Simulation summary

TiMo3S7Te (P3m1, no. 156), Mo-site Sc (Sc_Mo) (site 3 of 3), substituted fraction x = 1/9
functional: rVV10
length of lattice vector a: 3.311 angstrom
lattice parameter c: 25.20 angstrom
⟨dNN⟩ (dopant site, 6-fold coordination): 2.565 angstrom
relative change in volume per atom: 1.762 %

Ge3Sn2Pb3 (Fmm2, no. 42)
functional: HSE
near-Fermi-level density of states (DOS, window half-width ≈ 0.4 eV): 0.119 states/eV per atom

YRh2Sn (I4/mmm)
functional: r²SCAN
volume: 18 Å3/atom

BaSrNCl (R3m), (11-20) surface, 7.9 Å film
functional: HSE
surface energy: 0.5 J m-2

Sc2NiAs (Amm2, no. 38), (010) surface, film thickness 7.3 Å
functional: r²SCAN
mean NN distance: 2.517 angstrom
slab thickness between the outermost nuclei: 5.565 angstrom
shortest interatomic distance: 2.430 angstrom

Ti5Co3Al2 (P4/mmm, no. 123)
functional: BEEF-vdW
magnetic moment: 0.3 μ_B/atom

NaAlSe2 (C2/m), (001) surface, 16.9 Å film
functional: optB88-vdW
calculated Eg (direct): 2.633 eV

Y2Sc3InN6 (Pmmm, no. 47), In-site Cd (Cd_In), substituted fraction x = 1/4
functional: GGA-PBEsol
energy of substitution: 1.1 eV

Mg4PtSi2 (R-3m, no. 166), Pt-site Zn (Zn_Pt), substituted fraction x = 1/4
functional: MS-B86bl
near-Fermi-level density of states (DOS, window half-width ≈ 0.4 eV): 0.299 states/eV per atom

ZrCuGaGe (P4/nmm, no. 129), neutral H at an interstitial site (H_i), relative to the pure elements, supercell of 32 atoms
functional: optPBE-vdW
remark: doubtful: it includes the strain energy of another functional's geometry
energy of formation: 0.4 eV

PdPtSn2S8 (P-1, no. 2)
functional: TASK
conduction-band effective mass: 0.66 mₑ

Ni2AuAgSn4 (C2/m)
functional: r²SCAN
near-Fermi-level density of states (DOS, window half-width ≈ 0.2 eV): 0.423 states/eV per atom